Computed values

r2SCAN with semicore states run on low-density amorphous InGaZnO4 (5.24 g/cm³), In atom (bonded to 6 O at 2.05 to 2.56 Å), melt-quench model no. 5, without defects (remark: such values missed their lab check, which had only other elements; a learned potential made the glass) finished: nuclear quadrupole interaction constant C_Q(¹¹⁵In) = -262 MHz